MnAl (#221), AFM ↑↑↓↓
functional: DFT-LDA
atomic volume: 11.9 A^3/atom

InV4Cu3O12 (#204)
functional: DFT (PBEsol)
atomic volume: 9.5 A^3/atom

InAlSe3 (#36)
functional: HSE06+D3
cell length a: 3.919 Å
lattice parameter b: 20.54 Å
unit-cell parameter c: 6.427 Å
D_calc: 4.862 g/cm³
nearest-neighbor distance averaged over all atoms: 2.442 Å
shortest Al nearest-neighbour distance: 2.357 Å

C10H6Al2F4N4 (#12)
functional: r2SCAN+D3(BJ)
hole effective mass m_h* harmonically averaged over directions: 3.359 m0